| Crystal | Space group | Case | Theory | Remark | E_f [eV per atom] |
|---|---|---|---|---|---|
| RbBSe3 | P21/c | - | PBEsol | - | -0.55 |
| ZrMoN₂ | #187 | - | LDA | doubtful: it includes the strain energy of another functional's geometry | -1.32 |
| ordered AlP₀.₅As₀.₅ | #160 | - | PBEsol | - | -0.50 |
| ordered NaTa₀.₅Nb₀.₅O₃ | #146 | - | PBE | - | -2.60 |
| Bi₂Te₃ (bismuth(III) telluride) | #166 | 2D sheet, 1 layer | r2SCAN+D3(BJ) | doubtful: it includes the strain energy of another functional's geometry | -0.20 |
| ordered Ga₀.₂₅Al₀.₇₅Sb₀.₂₅As₀.₇₅ | #38 | - | PET-OMat-S (machine-learned potential) | - | -0.33 |
| Co₃NiSi₄ | #4 | - | PBEsol | doubtful: it includes the strain energy of another functional's geometry | -0.68 |
| In5Ga3Te2Se2S4 | P3m1 | - | LDA+SOC | doubtful: it includes the strain energy of another functional's geometry | -0.46 |